compound & space group & case & functional & remark & CBM effective mass [m₀] \\
\hline
BN & P$\bar{6}$m2, hexagonal & two-dimensional structure, 3-layer-thick film & non-SCC DFTB+LJ (tight binding) & - & 0.53 \\
ordered InTe$_{0.5}$Se$_{0.5}$ & P6$_3$mc, hexagonal & two-dimensional structure, 2-layer-thick film & r²SCAN+D3(BJ) & - & 0.17 \\
ZrSn2GeO8 & I-4 & - & PBEsol & - & 0.28 \\
ZnGe$_2$O$_5$ & Cmcm, orthorhombic & - & r2SCAN & - & 0.27 \\
Au6SbAsS6 & R3 & - & PBEsol & - & 0.29 \\
Zn6P3IBr2 & P31m & - & LDA & doubtful: the gap is so narrow that the bands may be inverted & 0.17 \\
Cu4InGaAl2O8 & P2/m & - & PBE & - & 0.53 \\
ZnCd$_3$TeSe$_3$ & Amm2, orthorhombic & - & r2SCAN & - & 0.10 \\